First-principles data

## V_O defect in the interface region of a-Al2O3 on a-SiO2, 2.1 Å into the amorphous Al2O3 from interface 2, at a site bonded to 3 Al
r2SCAN meta-GGA results
remark: one site in one model; a metastable level in HSE06; includes a wider rearrangement of the stack; the same calculation in HSE06 missed its lab check
transition level above valence band of amorphous Al2O3 (+1/0): 1.73 eV